{"formula": "HfZrO4", "sg": "Pc, monoclinic", "case": "platinum dopant on a hafnium site (Pt_Hf), polar orthorhombic phase, Hf and Zr in alternate (001) planes, charge -3, spin 1/2, about C1 symmetry, nucleus: Zr with 7 O at 2.02 to 2.33 Å and 1 Pt at 2.77 Å, 2.77 Å from the atom with the most spin", "xc": "HSE06", "remark": "hardly checked against measurements for such a metal; this charge is never the stable one; the isotropic part is numerically unsure by about 3 MHz; the isotropic part lacks core polarization", "⁹¹Zr hyperfine interaction tensor eigenvalue closest to zero [MHz]": 0.70, "⁹¹Zr hyperfine interaction tensor eigenvalue of second-largest magnitude [MHz]": 3.50, "zirconium-91 principal hyperfine coupling (largest in magnitude) [MHz]": 4.23}